First-principles data

tetragonal TlCu2S2 [I4/mmm, tetragonal] | r2SCAN | formation energy per atom -0.35 eV/atom
orthorhombic CsTl3I4 [Cmmm, orthorhombic] | r2SCAN+rVV10 | formation energy per atom -0.95 eV/atom